First-principles data

Formula & Symmetry & System & Method & Remark & Result \\
\hline
the gas-phase reaction AlMe2(NHtBu) → AlMe2 + NHtBu & - & - & CCSD(T)//PBE0-D3(BJ) & not checked against measurements & ΔH$_{diss}$(298 K) of the bond 430.2 kJ/mol \\
the gas-phase dissociative ionization e⁻ + Al(O2CH)3 → Al(O2CH)2 + O2CH⁺ (rearranged) + 2 e⁻ & - & - & ωB97M-V//ωB97X-D3(BJ) & not checked against measurements & thermochemical threshold at 0 K 13.62 eV \\
tetragonal WBe$_{12}$ intermetallic & I4/mmm, #139 & r2SCAN structure & LAK + Boltzmann transport with a constant mean free path & not checked against measurements & relative resistivity change in a transverse magnetic field (orbital effect, averaged over three axes, B times mean free path of 100 T nm) 3.4 %; relative resistivity change in a transverse magnetic field (orbital effect, averaged over three axes, B times mean free path of 1000 T nm) 76 %; longitudinal orbital MR (three-axis average, field × mean free path = 100 T nm) 1.4 %; longitudinal orbital MR (three-axis average, field × mean free path = 1000 T nm) 19 % \\
CH$_3$CH$_2$CH$_3$* → CH$_3$CH$_2$CH$_2$* + H* on the Si-terminated tetragonal MoSi$_2$(112) surface & - & - & rev-vdW-DF2 & not checked against measurements & ΔE of reaction with adsorbates at infinite separation -0.75 eV \\